## the reaction CH3CH2I* → CH2CH2I* + H* on Ru(0001) precovered with 5.9 Cl per nm², 1.02 nm² cell
rev-vdW-DF2 results
remark: this method missed its lab check on clean surfaces' barriers; the barrier may be too high, as the path starts above the reactants' lowest state
activation energy from the adsorbed reactant: 1.09 eV
E_a,rev (from separately adsorbed products): 0.56 eV